Calculated properties

Rb3CoO5 [P21/m, monoclinic] | r2SCAN+U | largest atomic moment: 2.12 μB | magnetisation: 0.00 T | lead of parallel spins over the best other order: -32.4 meV per magnetic atom
Mn4CrS5 [Cmc21] | r2SCAN+rVV10 | largest atomic moment: 4.11 μB | magnetisation: 0.00 T | lead of parallel spins over the best other order: -158 meV per magnetic atom